Formula	Symmetry	Method	Density of states within about 0.2 eV of the Fermi level [states/eV per atom]
TiHf2CN2	I4mm, #107	LAK	0.295